{"formula": "amorphous InGaZnO4 generated with a cooling rate of 3 K/ps", "case": "O atom (bonded to 2 Ga and 1 Zn; to 3 Ga and 1 Zn without the defect; 3.18 Å from the defect) at an O vacancy (charge +2; the missing O was bonded to 1 In and 2 Ga; nearest metals Ga at 2.2 Å, In at 2.5 Å, Ga at 2.7 Å, Ga at 3.2 Å and In at 3.7 Å)", "xc": "HSE06 on r2SCAN geometries", "remark": "such values missed their lab check; a learned potential made the glass; includes a lasting rearrangement of the glass", "C_Q (e²qQ/h) of ¹⁷O [MHz]": -4.89}